Calculated properties

formula	space group	case	functional	remark	result
a-InZnO (In:Zn = 1:3)	-	O atom (bonded to 2 In and 2 Zn; 2.91 Å from the defect) at an O vacancy holding one H (charge +1; as H on metal; the missing O was bonded to 1 In and 3 Zn; nearest metals Zn at 1.7 Å, Zn at 2.2 Å, In at 2.2 Å, Zn at 2.5 Å and Zn at 3.2 Å)	r2SCAN	not checked against measurements; a learned potential made the glass; without the cell's charged background, about 0.2 eV higher per unit of positive charge; with the core hole its sign may differ	O 1s BE shift (initial state only) vs. mean O BE of the defect-free film -0.21 eV; initial-state chemical shift of the O 1s XPS binding energy from the same atom's defect-free value -0.20 eV
nitrogen vacancy with an added fluorine atom near the interface of SiO$_2$ deposited on the polar faces of GaN	-	5.9 Å inside GaN from interface 2, SiO$_2$/GaN on the (000$\bar{1}$) N face	HSE06	one site in one model; not checked against measurements	E$_{pass}$ (vs. F$_2$ molecules, E$_F$ at GaN midgap, exothermic if negative) -4.23 eV; passivation energy ΔE$_{pass}$ with HF as precursor and 1/2 H$_2$ as by-product (negative = exothermic), E$_F$ at midgap of GaN -1.32 eV
reaction AlH(Me-amd)* → Al(Me-amd)* + H* on Cu(111)	-	Me-amd: N,N'-dimethylacetamidinate	rev-vdW-DF2	this method puts whole depositions too far uphill	reaction energy at infinite separation of the adsorbed species -0.08 eV
adsorbate-free Si$_{0.5}$Ge$_{0.5}$(100)-p(2×2) (buckled dimers)	-	etch step (*Ge)2(*SiF)GeF → (*Ge)2GeF2 + *Si (F moving from its neighbour; once the site has reacted with 1 F2), lateral cell size: 1.22 nm²	rev-vdW-DF2//r2SCAN+rVV10	r2SCAN+rVV10 missed its lab check on barriers; one random arrangement of the alloy	activation barrier 2.19 eV; back-reaction barrier 0.06 eV
N$_2$H$_4$* dissociation to 2 NH$_2$* on the Mo(110) surface covered with 7.1 CO per nm²	-	periodic surface cell of 1.12 square nanometres	RPBE//rev-vdW-DF2	any barrier to entering the layer is left out	E$_{TS}$ relative to the gas-phase reactant -0.63 eV
a-InZnO (In:Zn = 2:1)	-	Zn atom (bonded to 4 O at 1.96 to 2.06 Å), defect-free quenched configuration #6	r2SCAN	such values missed their lab check; a learned potential made the glass	⁶⁷Zn quadrupole coupling constant (C_Q) -15.3 MHz; η (EFG) 0.46
Langmuir-Hinshelwood step hfac* + NH$_3$* → Hhfac* + NH$_2$* on Rh(100)	-	Hhfac: hexafluoroacetylacetone (enol), hfac: hexafluoroacetylacetonate	harmonic transition-state theory on RPBE//rev-vdW-DF2	-	log10(k$_{rev}$/s⁻¹) at 300 °C, per site at unit coverages 6.1
Hf(NH$_2$)$_2$I$_2$ + NH$_3$ → Hf(NH$_2$)$_3$I + HI (gas-phase protonolysis)	-	-	collision-limit rate theory on PW6B95-D3(BJ)//ωB97X-D3(BJ)	the same calculation in ωB97M-V missed its lab check on rates; no saddle was found, and the real rate may be far lower; a second search found a slower path, over a saddle	upper bound on log10 k$_{HPL}$ at 100 °C (k in cm³/molecule/s) -21.1; upper bound on log10 k$_{HPL}$ at 200 °C (k in cm³/molecule/s) -18.6; upper bound on log10 k$_{HPL}$ at 300 °C (k in cm³/molecule/s) -16.9; upper bound on log10 k$_{HPL}$ at 400 °C (k in cm³/molecule/s) -15.7
a-GaZnO (Ga:Zn = 2:1)	-	H atom (of a hydroxyl; nearest O at 0.970 and 2.28 Å; its O has Zn at 2.03 Å (which has 4 O), Ga at 2.04 Å (5 O), Zn at 2.15 Å (4 O)) at interstitial H (charge -1; as a hydroxyl; nearest metals Ga at 2.4 Å, Zn at 2.4 Å, Zn at 2.5 Å, Ga at 3.0 Å and Ga at 3.4 Å)	r2SCAN	such values missed their lab check, which had only other elements; a learned potential made the glass; metals trap two of the electrons; includes a lasting rearrangement of the glass	C_Q(²H) 0.287 MHz; η (EFG) 0.04
bare monoclinic ZrO2(001)	-	ordered monolayer of the alcohol C10H5F17O (R-OH → RO* + H*, R = 1H,1H,2H,2H-perfluorodecyl, H* on a surface anion), 1.86 molecules per nm², 1 per cell	r2SCAN+rVV10 on rev-vdW-DF2 geometries	not checked against measurements; the surface may rebuild to a lower form; the reference surface relaxed to a lower form	reaction energy per molecule relative to the uncoated surface and gas-phase molecules (negative = favorable) -3.17 eV
α-cristobalite SiO2(101) with 4.9 single silanols per nm²	-	etch step (*NH)2(*O)SiF + HF(g) + H2O(g) → (*NH)2SiF2 + *OH + H2O(g) (HF breaking the Si-O back bond, with H2O as the proton's relay; NH in place of two of the site's O neighbours), 1.63 nm² cell	HSE06-D3(BJ)//r2SCAN+rVV10	not checked against measurements	E(slab with both reactants co-adsorbed) − E(slab) − ΣE(isolated molecules) -1.23 eV; overall reaction energy (isolated reactants to isolated products) 0.00 eV; reaction energy ΔE at the most favourable site found (isolated reactants to isolated products) -0.10 eV; adsorbed product complex energy with respect to the isolated reactants -0.72 eV; desorption energy of the gas-phase product 0.72 eV
CoSi$_2$	Fm$\bar{3}$m, cubic	vacancy-mediated migration of Ni, begun from Ni on an Si site and an Si vacancy, lowest pair configuration with Ni relocated to an Co site	PBEsol on r2SCAN geometries	the same calculation in r2SCAN missed its lab check; an upper bound; a lower path may be missing	diffusion activation energy at constant vacancy concentration 1.37 eV